Task: estimate the HSE12s result for tetragonal B₃N₂As (space group #119) (at 5 GPa).
Answer: calculated minimum vertical band gap 1.927 eV

Task: estimate the DFT-HSE06 result for Al3NPAs (space group P3m1).
Answer: calculated minimum vertical band gap 0.204 eV

Q: What does DFT-HSE06 give for cubic IrTaSi (space group #216) (-3% uniaxial strain along [111])?
A: The calculated minimum vertical band gap is 2.087 eV, the elastic strain energy is 16.23 meV atom⁻¹ and the uniaxial normal stress (compression negative) is -9.957 GPa.

Task: estimate the r2SCAN+D3(BJ) result for orthorhombic BiZnI (space group #63).
Answer: calculated minimum vertical band gap 0.197 eV

Task: estimate the CAM-B3LYP result for trigonal MgCd₃Se₂Te₂ (space group #156).
Answer: calculated minimum vertical band gap 3.769 eV

Q: What does HSE12s give for half-Heusler IrTiAs?
A: The calculated minimum vertical band gap is 1.676 eV and the m_h* (harmonic average over directions) is 0.406 mₑ.

Q: What does r2SCAN0 give for CsLi2TeI (space group I4mm)?
A: The calculated minimum vertical band gap is 4.597 eV.

Task: estimate the B3PW91 result for tetragonal AgSr₂LiO₄ (space group #123).
Answer: calculated minimum vertical band gap 2.589 eV